Calculated properties

NiCdF6 [R-3, rhombohedral], under uniaxial strain of +2% in the [0001] direction / r2SCAN (remark: doubtful) / electron band mass 3.78 m₀
La2TaNbO8 [C2], -1.6% biaxial strain in the (100) plane / TASK / electron band mass 3.25 m₀
C22H32S4 [P-1, triclinic] / r2SCAN+D3(BJ) / electron band mass 2.50 m₀
C6H14N4O6 [P21/c, monoclinic], (100) biaxial strain, ε = +3% / HSE06+D3 (remark: doubtful) / electron band mass 7.53 m₀
Ag4AlGa3Te8 [C2] / r2SCAN / electron band mass 0.09 m₀
Sr2NH [Fd-3m], on the lattice of Sr2NF / vdW-DF-cx / electron band mass 0.62 m₀
MgSnO3 [Cmcm, orthorhombic] / PBEsol / electron band mass 0.24 m₀
LiTePSe [R3m] / mBJ / electron band mass 0.09 m₀
MgCdZnSe3 [P63mc] / SCAN+rVV10 / electron band mass 0.13 m₀
C2H6Cd [P21/c, monoclinic] / optB86b-vdW / electron band mass 0.78 m₀
ScSeCl [Pmmn, orthorhombic] / r2SCAN+D3(BJ) / electron band mass 1.99 m₀
SrO2 [Pa-3, cubic] / r2SCAN+D4 / electron band mass 1.81 m₀
C2H8Cl2N4Te2Zn [P-1, triclinic] / PBEsol (remark: doubtful) / electron band mass 1.63 m₀
ZnPb2S2Se [C2, monoclinic] / r2SCAN / electron band mass 0.35 m₀
C2H4N2Te2 [P21/c, monoclinic], at the lattice parameters of C2H4N2Se2 / HSE06+D3 / electron band mass 0.86 m₀
SrCaFeN2 [C2/m, monoclinic], under uniaxial strain of -2.25% in the [100] direction / r2SCAN / electron band mass 1.10 m₀
Al7AsSb6 [I-4m2] / mBEEF / electron band mass 0.26 m₀
NaBaCoH6 [F-43m, cubic], [110], [001] shear strain component = +2.25% / PBEsol (remark: doubtful) / electron band mass 0.93 m₀
Cd2ZnWO6 [P21/c] / r2SCAN / electron band mass 0.78 m₀
NiZrO3 [R-3, rhombohedral] / r2SCAN (remark: doubtful) / electron band mass 2.40 m₀
SiO2 [P6322, hexagonal], -3% axial strain along [1-100] at fixed cross-section / SCAN / electron band mass 0.57 m₀ [experiment: SiO2 (amorphous): electron mass 0.5 m_e (film, tunnelling effective mass, thermally grown thin oxide, Fowler-Nordheim tunnelling)]
LaYO2Te [I4mm], -1.6% biaxial strain in the (001) plane / HSE06 / electron band mass 2.89 m₀
orthorhombic SrZrO3 [Pnma, orthorhombic], (100) biaxial strain, ε∥ = +3%, ε⊥ = 0 / HSE06 / electron band mass 0.63 m₀
C9H9ClO3 [P21], at 1 GPa / LDA (remark: doubtful) / electron band mass 5.17 m₀
La2ScGaO6 [C2/m, monoclinic] / HSE06 / electron band mass 0.79 m₀
LaZrNO2 [Pmma, orthorhombic], at the lattice parameters of LaTiNO2 / r2SCAN / electron band mass 0.50 m₀
vacancy-ordered double perovskite Rb2SeBr6 / PBEsol / electron band mass 0.33 m₀
hexagonal SrNiO3 [P63/mmc, hexagonal], (11-20) biaxial strain, ε = +1.6% / AM05 (remark: doubtful) / electron band mass 1.28 m₀
Al4CO4 [Cmc21, orthorhombic], (001) biaxial strain, ε = +2% / LAK / electron band mass 0.39 m₀
Sr2CdAsSb [Cmc21, orthorhombic] / PBEsol / electron band mass 0.09 m₀
CO2 phase I, under 6 GPa pressure / r2SCAN+D3(BJ) / electron band mass 0.91 m₀
Na4BaAs2 [R-3m, rhombohedral], (10-10) biaxial strain, ε∥ = +3%, ε⊥ = 0 / HSE06 / electron band mass 0.11 m₀